DFT results

| compound | theory | relative energy vs. the R-3 polymorph [meV/atom] |
|---|---|---|
| cubic double perovskite Ba2LuBiO6 | r²SCAN | 4.02 |